Crystal & Method & Remark & Segregation energy from the Cu lattice interior, most stable bulk site as reference (negative = stable segregation) [eV] \\
\hline
silver grain-boundary diffusion along the CSL Σ5 (310)[001] symmetric tilt boundary in face-centred cubic copper & RPBE & the same calculation in r2SCAN missed its lab check & -0.66 \\